DFT results

Q: What does r2SCAN meta-GGA give for γ-BeCu?
A: The density is 6.32 g/cm³, the energy above competing phases is -4 meV/atom, the cohesive energy is 3.96 eV/atom and the states at Fermi level is 0.23 per eV per atom.

Task: estimate the r2SCAN meta-GGA result for intermetallic VFeCo2 [P4/mmm, no. 123].
Answer: density 8.28 g/cm³, energy above competing phases 147 meV/atom, cohesive energy 4.74 eV/atom and states at Fermi level 0.75 per eV per atom

Task: estimate the r2SCAN meta-GGA result for Zr10RbO4N8 [P2/m, no. 10].
Answer: density 6.20 g/cm³, energy above competing phases 36 meV/atom, cohesive energy 6.97 eV/atom and states at Fermi level 0.14 per eV per atom

Q: What does r2SCAN meta-GGA give for the strontium lanthanum chromium oxide SrLa3Cr4O12 [Cm, no. 8]?
A: The density is 6.51 g/cm³, the energy above competing phases is 0 meV/atom, the cohesive energy is 6.15 eV/atom and the states at Fermi level is 0.26 per eV per atom.

Task: estimate the GGA-PBEsol result for intermetallic Y2Ni2Cd [P4/mbm, no. 127].
Answer: density 7.07 g/cm³, energy above competing phases 15 meV/atom and states at Fermi level 0.71 per eV per atom

Task: estimate the GGA-PBEsol result for Sn4Ir4Ho3Na2Si6 [P4/mbm, no. 127].
Answer: density 8.72 g/cm³ and states at Fermi level 0.46 per eV per atom

Q: What does r2SCAN meta-GGA give for the hafnium zirconium silicide HfZrSi [P4/mbm, no. 127]?
A: The density is 8.70 g/cm³, the energy above competing phases is 3 meV/atom, the cohesive energy is 6.38 eV/atom and the states at Fermi level is 0.43 per eV per atom.

Task: estimate the r²SCAN+rVV10 result for HgBe2Te3 [Cc].
Answer: density 6.44 g/cm³, energy above competing phases 25 meV/atom and cohesive energy 3.01 eV/atom

Q: What does r²SCAN+rVV10 give for ordered Hg0.5Zn0.5O [R-3m, no. 166]?
A: The density is 9.34 g/cm³, the energy above competing phases is 49 meV/atom and the cohesive energy is 3.04 eV/atom.

Q: What does r²SCAN+rVV10 give for intermetallic Pd2ZnPb2 [Cmce, no. 64]?
A: The density is 11.59 g/cm³, the cohesive energy is 3.63 eV/atom and the states at Fermi level is 0.477 per eV per atom.

Task: estimate the r2SCAN meta-GGA result for the scandium hafnium oxide Sc4Hf3O12 [P-1, no. 2].
Answer: density 6.83 g/cm³, energy above competing phases 16 meV/atom and cohesive energy 7.46 eV/atom

Q: What does vdW-DF-cx give for Pb2ThO4 [I4/mmm]?
A: The density is 9.63 g/cm³ and the energy above competing phases is 36 meV/atom.